DFT results

Formula, Space group, Case, Functional, Remark, Result
LaI₃, Cmcm, "two-dimensional structure, layer count 3", HSE06+D3(BJ), -, computed smallest direct gap 2.778 eV
Ag3Cu, R-3m, "(11-20) surface, 4.2 Å film", vdW-DF-cx, -, density of states within about 0.2 eV of the Fermi level 0.277 states/eV per atom
Mn₅Fe₂Ni₃, Cmmm, "(110) slab, film 6.9 angstroms in thickness", r2SCAN, doubtful: this method may have relaxed the cell to another structure than the given one, work function 4.06 eV
Ag₂CuAsS₄, I-4, "Pb replacing Ag (site 1 of 2), on 1 of 8 sublattice sites", r2SCAN+rVV10, -, computed widest gap near the Fermi level 0.498 eV; computed gap between filled and empty levels 0.000 eV
SrAu₃Si₂, P-1, "Sn replacing Si (6-fold site), on 1 of 8 sublattice sites", OFR2, -, density of states within about 0.4 eV of the Fermi level 0.365 states/eV per atom
CdZn₃S₂Te₂, R3m, "Ga replacing Zn (next to 1 S and 3 Te), on 1 of 12 sublattice sites", LDA, -, computed gap between filled and empty levels 0.000 eV
Sc₄Ir₂In, R-3m, "neutral Sc monovacancy (10-fold site), 49-atom host supercell, chemical potentials taken from the elemental phases", HSE06, doubtful: it includes the strain energy of another functional's geometry, formation energy 2.44 eV
Tl₂ZrSe₃, P2₁/m, "(010) slab, film 6.0 angstroms in thickness", r2SCAN, -, electron affinity 3.94 eV
SrMgAg, -, "(100) slab, approximately 8 Å thick, indexed in the ordered unit cell, with Cu on the outermost Ag sites", r2SCAN, -, work function 3.26 eV
MgCd₃ZnTe₅, R3m, -, PBEsol, -, volume 32.8 Å³ per atom
SrPtCuAs₂, P4/nmm, "(100) slab, film 8.7 angstroms in thickness", r2SCAN, -, mean distance to the nearest neighbour 2.578 Å; distance between the film's outermost nuclei 7.065 Å; shortest distance between two atoms 2.389 Å
BaLaNO, Pca2₁, "(010) slab, film 8.6 angstroms in thickness", HSE06, -, electron affinity 0.84 eV
Al₃N₂As, P3m1, "neutral N monovacancy (site 3 of 4), 36 atoms/cell", rev-vdW-DF2, -, density of states within about 0.4 eV of the Fermi level 0.202 states/eV per atom
IrRh₂Ni₂Al₅, P4/mmm, "(110) slab, film 6.2 angstroms in thickness", SG4, -, density of states within about 0.2 eV of the Fermi level 0.474 states/eV per atom
LiRuO₃, R-3c, "Na replacing Li, on 1 of 8 sublattice sites", r2SCAN, -, lattice constant a 5.101 Å; lattice constant c 12.98 Å; change in volume per atom 1.484 %
BiNbO₄, Cmc2₁, "(110) slab, film 11.3 angstroms in thickness", r2SCAN, -, electron affinity 3.66 eV
TiTaFeCo, F-43m, "neutral Ta monovacancy, 32 atoms/cell", optB88-vdW, doubtful, net spin moment of the cell 10.81 μB
ScRhIn₅, P4/mmm, "Nb replacing Sc, on 1 of 4 sublattice sites", r2SCAN+SOC, -, density of states within about 0.4 eV of the Fermi level 0.363 states/eV per atom
Ti2RuAu, P4/mmm, "(110) surface, 10.7 Å film", r2SCAN+SOC, doubtful, density of states within about 0.2 eV of the Fermi level 0.918 states/eV per atom
Y₂Au₄ZnGa₃, C222, "Pd replacing Au (site 2 of 3), on 1 of 12 sublattice sites", r2SCAN+rVV10, -, density of states within about 0.4 eV of the Fermi level 0.441 states/eV per atom
Ta₂RhC, R-3m, -, MS-B86bl, -, density of states within about 0.4 eV of the Fermi level 0.540 states/eV per atom
Ti₃NbPt₁₂, P4/mmm, "neutral Ti monovacancy (site 1 of 2), 32-atom host supercell, chemical potentials taken from the elemental phases", r2SCAN, -, formation energy 2.67 eV
Nb₃Al₈, C2/m, -, PET-OMAD-S (machine-learned potential), -, formation energy -0.36 eV per atom
RuPd₇, Fm-3m, "neutral Ru monovacancy, 32 atoms/cell", PBEsol, -, density of states within about 0.4 eV of the Fermi level 1.616 states/eV per atom
AlB2-type NbB₂, P6/mmm, "Au replacing Nb, on 1 of 8 sublattice sites", optPBE-vdW, -, substitution energy 5.35 eV
TiRhGe, -, "(11-20) slab, approximately 9 Å thick, indexed in the ordered unit cell, with Co on the outermost Rh sites", r2SCAN, doubtful, work function 4.30 eV
Ca₃AuIn₃SiGe, P-6, -, v2-sregTM, -, density of states within about 0.4 eV of the Fermi level 0.233 states/eV per atom
BaO, P63/mmc, "(10-10) surface, 7.8 Å film", HSEsol, doubtful: it includes the strain energy of another functional's geometry, surface energy 0.49 J/m²
BaZn2Al5, Immm, -, PBEsol, -, density of states within about 0.2 eV of the Fermi level 0.290 states/eV per atom
BaZn₂Sb₂, P4/nmm, "(100) slab, film 10.1 angstroms in thickness", HSE06, -, density of states within about 0.2 eV of the Fermi level 0.251 states/eV per atom
RbK₄F₅, -, "(110) slab, ~11 Å thick ({321} of the parent cubic lattice), outermost K replaced by Tl", HISS, -, computed smallest direct gap 6.299 eV
full-Heusler MnCo₂Sn, -, "In replacing Mn, on 1 of 8 sublattice sites", r2SCAN, -, lattice constant a 5.991 Å; mean distance from the doped site to its 8 nearest neighbours 2.627 Å; change in volume per atom 2.066 %